- LaPd6Sn in P4/mmm: r²SCAN mean Bader atomic volume of lanthanum 18.0 Å³, mean Bader atomic volume of palladium 17.5 Å³, mean Bader atomic volume of tin 15.8 Å³
- TiNbMo2 in P4/mmm: r²SCAN mean Bader atomic volume of titanium 10.4 Å³, mean Bader atomic volume of niobium 15.3 Å³, mean Bader atomic volume of molybdenum 19.5 Å³
- Au5CrPd6 in P2/m: r²SCAN mean Bader atomic volume of chromium 11.0 Å³, mean Bader atomic volume of palladium 15.5 Å³, mean Bader atomic volume of gold 17.5 Å³
- GaTaV2 in P4/mmm: r²SCAN mean Bader atomic volume of tantalum 18.6 Å³, mean Bader atomic volume of vanadium 12.3 Å³, mean Bader atomic volume of gallium 17.4 Å³
- KMgSbTe3 in P2_1/m: r2SCAN+rVV10 mean Bader atomic volume of potassium 23.0 Å³, mean Bader atomic volume of magnesium 7.2 Å³, mean Bader atomic volume of antimony 25.9 Å³, mean Bader atomic volume of tellurium 50.3 Å³
- PrSmNBr3 in C2/m: r2SCAN+rVV10 mean Bader atomic volume of praseodymium 19.8 Å³, mean Bader atomic volume of samarium 17.8 Å³, mean Bader atomic volume of nitrogen 18.2 Å³, mean Bader atomic volume of bromine 35.7 Å³
- LaFe3Al9 in C2/m: r²SCAN mean Bader atomic volume of lanthanum 20.8 Å³, mean Bader atomic volume of iron 19.8 Å³, mean Bader atomic volume of aluminum 13.7 Å³
- Cu3O7PbTe in Pnma: r2SCAN+U mean Bader atomic volume of lead 21.6 Å³, mean Bader atomic volume of copper 10.1 Å³, mean Bader atomic volume of tellurium 8.7 Å³, mean Bader atomic volume of oxygen 12.4 Å³
- ordered Ti2Sn0.5Ge0.5N in P-6m2: r²SCAN mean Bader atomic volume of titanium 9.7 Å³, mean Bader atomic volume of tin 24.5 Å³, mean Bader atomic volume of germanium 21.2 Å³, mean Bader atomic volume of nitrogen 11.8 Å³
- MnSn3Te4 in Cmmm: r2SCAN+rVV10 mean Bader atomic volume of manganese 15.4 Å³, mean Bader atomic volume of tin 25.2 Å³, mean Bader atomic volume of tellurium 36.9 Å³
- AuSr3 in Cmcm: r2SCAN+rVV10 mean Bader atomic volume of strontium 35.2 Å³, mean Bader atomic volume of gold 56.3 Å³
- Sc4InN2S in P-6m2: r²SCAN mean Bader atomic volume of scandium 10.4 Å³, mean Bader atomic volume of indium 32.1 Å³, mean Bader atomic volume of nitrogen 15.3 Å³, mean Bader atomic volume of sulfur 22.0 Å³
- Ac2CN2Se2 in C2/m: r²SCAN mean Bader atomic volume of actinium 24.9 Å³, mean Bader atomic volume of carbon 6.1 Å³, mean Bader atomic volume of nitrogen 17.0 Å³, mean Bader atomic volume of selenium 38.0 Å³
- GaLa3Sn6 in Cmmm: r²SCAN mean Bader atomic volume of lanthanum 23.6 Å³, mean Bader atomic volume of gallium 22.9 Å³, mean Bader atomic volume of tin 31.4 Å³
- AsGeP in P1: r2SCAN+rVV10 mean Bader atomic volume of germanium 20.9 Å³, mean Bader atomic volume of arsenic 24.6 Å³, mean Bader atomic volume of phosphorus 21.7 Å³
- Li3S2Se2V in Cmm2: r2SCAN+rVV10 mean Bader atomic volume of lithium 3.8 Å³, mean Bader atomic volume of vanadium 10.2 Å³, mean Bader atomic volume of selenium 46.9 Å³, mean Bader atomic volume of sulfur 40.5 Å³